an O vacancy holding one H in amorphous In-Ga-Zn oxide (In:Ga:Zn = 1:3:6) by HSE06 (relaxed in HSE06) (remark: a learned potential made the glass; not checked against measurements; leaves out levels buried in the valence band; some of its traps are shallow in r2SCAN, and may ionise in a larger cell) → standard deviation over sites of the filled Kohn-Sham defect level (charge -1) 0.41 eV
hydroxylated α-Al2O3(0001) with 15.3 bridging OH/nm², after substitution of 10.2 OH/nm² by Br, 1.37 nm² cell by r2SCAN+rVV10 (remark: a rebuilt layer, which a real surface needn't reach) → shift of the vacuum level from the unmodified surface (against the potential deep in the slab) 4.10 eV